1. Fm-3m Al(110) on C2/m Sb2AsS2(20-1): r2SCAN+rVV10 with HSE06 band edges (remark: this method failed a lab check: a barrier's change between two metals on one substrate) ΦBn 0.302 eV, ΦBp 0.305 eV
2. P4/mmm BaNb7O9(001) on 6H SiC(10-10): r2SCAN+rVV10 with HSE06 band edges (remark: this method failed a lab check: a barrier's change between two metals on one substrate) ΦBn 1.50 eV, ΦBp 1.41 eV
3. Pt(111)/Na₂Se(111) stack: r2SCAN+rVV10 with HSE06 band edges (remark: this method failed a lab check: a barrier's change between two metals on one substrate) ΦBn 0.583 eV, ΦBp 2.36 eV
4. CuTe(001)/Bi₂O₂Se(103) stack, lattice match 2: r2SCAN+rVV10 with HSE06 band edges (remark: this method failed a lab check: a barrier's change between two metals on one substrate) ΦBn 0.418 eV, ΦBp 0.530 eV